Simulation summary

DFT (LDA) predicts that a (110)-oriented MoNi2Cu surface (P4/mmm) (5.5 Å thick film) has a work function of 4.9 eV.